| compound | space group | method | net spin moment [μ_B/atom] |
|---|---|---|---|
| Ca5VO6 | C2/m | r²SCAN+U | 0.00 |